DFT results

RPBE//PBE0-D3(BJ) run on gas-phase reaction Al(CH3CH(CH2)CH3)2(Me-amd) → Al(CH3CH(CH2)CH3)(Me-amd)(CH3) + CH3CHCH2, Me-amd: N,N'-dimethylacetamidinate (remark: the same calculation in ωB97M-V missed its lab check) finished: reaction enthalpy at 298 K = 29.1 kJ/mol
CCSD(T)//ωB97X-D3(BJ) run on gas-phase abstraction reaction of InF3 with SiH3 to give InF2 and SiH3F finished: enthalpy of reaction at 298 K = -195.9 kJ/mol
ωB97M-V//ωB97X-D3(BJ) run on the gas-phase silylation AlH(CH3)2 + SiH4 → Al(SiH3)(CH3)2 + H2 (remark: not checked against measurements) finished: enthalpy of reaction at 298 K = 17.1 kJ/mol, Gibbs free energy change for the reaction at 100 °C and 1 bar = 19.7 kJ/mol, Gibbs free energy change for the reaction at 200 °C and 1 bar = 20.4 kJ/mol, Gibbs free energy change for the reaction at 300 °C and 1 bar = 20.7 kJ/mol, Gibbs free energy change for the reaction at 400 °C and 1 bar = 20.9 kJ/mol
r²SCAN+rVV10//PBE0-D3(BJ) run on gas-phase reaction H2O2 → 2 OH (remark: not checked against measurements) finished: reaction enthalpy at 298 K = 195.8 kJ/mol
PW6B95-D3(BJ)//ωB97X-D3(BJ) run on the gas-phase reaction WF6 + SiF(OH)(OSiH3)2 → W(OSiF(OSiH3)2)F5 + HF, second reactant: a molecular model of a silanol beside a fluoride; surface modeled: silica (remark: not checked against measurements) finished: enthalpy of reaction at 298 K = -14.4 kJ/mol
CCSD(T)//ωB97X-D3(BJ) run on gas-phase reaction HfI4 + SiH(OSiH3)3 → HfHI3 + SiI(OSiH3)3, second reactant: a molecular model of a hydride; surface modeled: silica (remark: not checked against measurements) finished: enthalpy of reaction at 298 K = 111.0 kJ/mol
ωB97M-V//PBE0-D3(BJ) run on gas-phase reaction CH3NCO → CH3 + NCO (remark: not checked against measurements) finished: reaction enthalpy at 298 K = 379.0 kJ/mol
ωB97M-V//PBE0-D3(BJ) run on gas-phase reaction BiH2Et → BiH + C2H6 (remark: not checked against measurements; spin-orbit coupling is treated only roughly) finished: reaction enthalpy at 298 K = -27.2 kJ/mol, Gibbs free energy change of the reaction at 298 K and 1 bar = -62 kJ/mol, Gibbs free energy change of the reaction at 500 K and 1 bar = -86 kJ/mol, Gibbs free energy change of the reaction at 700 K and 1 bar = -109 kJ/mol
PBE0-D3(BJ) run on gas-phase reaction Al(hfac)Cl2 → AlCl2 + hfac, hfac: hexafluoroacetylacetonate (remark: not checked against measurements) finished: reaction enthalpy at 298 K = 558.2 kJ/mol, reaction entropy ΔS at T = 298 K and p = 1 bar = 220 J/(mol K)
ωB97M-V//ωB97X-D3(BJ) run on gas-phase abstraction reaction of MoO2Cl2 with CH3 to give MoO2Cl and CH3Cl (remark: this method missed its lab check on transition metals' reaction enthalpies) finished: enthalpy of reaction at 298 K = 44.8 kJ/mol, Gibbs free energy change for the reaction at 100 °C and 1 bar = 36.6 kJ/mol, Gibbs free energy change for the reaction at 200 °C and 1 bar = 35.0 kJ/mol, Gibbs free energy change for the reaction at 300 °C and 1 bar = 33.6 kJ/mol, Gibbs free energy change for the reaction at 400 °C and 1 bar = 32.5 kJ/mol
r²SCAN-D4//PBE0-D3(BJ) run on gas-phase reaction Al(CH3)2F → Al(CH2)F + CH4 (remark: not checked against measurements; the program warned about an electronic state) finished: reaction enthalpy at 298 K = 296.3 kJ/mol
PW6B95-D3(BJ)//ωB97X-D3(BJ) run on gas-phase ligand exchange Cu(Me-amd) + Al(CH3)3 → Cu(CH3) + Al(Me-amd)(CH3)2, Me-amd: N,N'-dimethylacetamidinate (remark: not checked against measurements) finished: enthalpy of reaction at 298 K = -128.8 kJ/mol
ωB97M-V//ωB97X-D3(BJ) run on gas-phase oxidative addition Rh(C2H4)Cp + CH3OH → RhH(C2H4)(CH3O)Cp (remark: this method missed its lab check on transition metals' reaction enthalpies) finished: enthalpy of reaction at 298 K = -26.6 kJ/mol, Gibbs free energy change for the reaction at 100 °C and 1 bar = 37.5 kJ/mol, Gibbs free energy change for the reaction at 200 °C and 1 bar = 55.0 kJ/mol, Gibbs free energy change for the reaction at 300 °C and 1 bar = 72.4 kJ/mol, Gibbs free energy change for the reaction at 400 °C and 1 bar = 89.6 kJ/mol
RPBE//PBE0-D3(BJ) run on gas-phase reaction AlI3 → AlI2 + I (remark: not checked against measurements) finished: reaction enthalpy at 298 K = 278.2 kJ/mol
PW6B95-D3(BJ)//ωB97X-D3(BJ) run on the gas-phase addition MoO2I2 + H2 → Mo(OH)2I2 (remark: not checked against measurements) finished: enthalpy of reaction at 298 K = 2.0 kJ/mol
r²SCAN+rVV10//PBE0-D3(BJ) run on gas-phase reaction iPr-dad → CH3CH(CH3)NCHCHN + CH3CHCH3, iPr-dad: 1,4-diisopropyl-1,4-diazabutadiene (remark: not checked against measurements) finished: reaction enthalpy at 298 K = 288.9 kJ/mol